{"formula": "amorphous In-Ga-Zn oxide (In:Ga:Zn = 1:1:2)", "case": "Ga atom (bonded to 4 O at 1.81 to 1.88 Å), defect-free, quenched sample 7", "xc": "LAK on r2SCAN geometries", "remark": "such values missed their lab check; a learned potential made the glass", "nuclear quadrupole coupling constant C_Q of ⁷¹Ga [MHz]": -7.8}
{"formula": "low-cristobalite SiO2(101) with 4.9 single silanol groups per square nanometre", "case": "reaction O-ZnCl* + H → O-Zn* + HCl (ligand's removal by a hydrogen atom; following O-H* + ZnCl2 → O-ZnCl* + HCl; the grafted Zn is bonded to one O and one OH of the surface), surface cell area 1.63 nm²", "xc": "r2SCAN+rVV10", "remark": "not checked against measurements", "activation energy from the adsorbed state [eV]": 0.42, "ETS − E(separated reactants) [eV]": 0.38, "reverse reaction barrier relative to the adsorbed product state [eV]": 0.62, "ΔE‡_overall, largest rise from any state to a subsequent one, desorption step included [eV]": 0.57}
{"formula": "TiN(111), with a full layer of NH in the places of the next N", "case": "F atom (bonded to Ti of the surface; one of 2 alike) of reacted ClF3 (split into ClF2 (on Ti) and F (on Ti)), coverage 1.08 per nm²", "xc": "r2SCAN ΔSCF on r2SCAN+rVV10 geometries", "remark": "its lab check passed, but had no case like this; an idealized termination; other products may be lower", "F 1s BE (vs. EF, one-point calibration to experiment) [eV]": 684.18}
{"formula": "amorphous HfO2 with 6.7 F per nm²", "case": "surface O atom (bonded to 2 Hf, and to Si of the adsorbate; 2.3 Å below the adsorbate-free surface's top heavy atom) beside reacted SiCl4 (split into Cl3Si (on O) and Cl (on Hf)), coverage 0.84 per nm²", "xc": "r2SCAN ΔSCF on r2SCAN+rVV10 geometries", "remark": "its lab check passed, but had no case like this; one small patch, and a learned potential made the glass; the surface is metastable, as it has a lower form; other products may be lower", "binding energy Eb of the oxygen 1s level with respect to the vacuum level of the surface without adsorbates (calibrated to one measured line) [eV]": 537.62, "O 1s binding energy shift relative to the substrate peak [eV]": 1.99, "initial-state contribution to the O 1s core-level shift relative to the substrate peak [eV]": 1.48, "screening component of the substrate-referenced oxygen 1s binding-energy shift [eV]": 0.51}